{"compound": "RP-phase Ba3Hf2O7", "system": "(001) thin film, 0% in-plane biaxial strain, I4/mmm, ideal Ruddlesden-Popper setting with a ≤ b", "method": "r2SCAN+rVV10", "remark": "this method missed its lab check; r2SCAN+rVV10 missed a lab check of how strain shifts anatase's soft mode", "ratio of the soft-mode dielectric strength to the ionic permittivity along a": 0.36, "ratio of the soft-mode dielectric strength to the ionic permittivity along b": 0.36}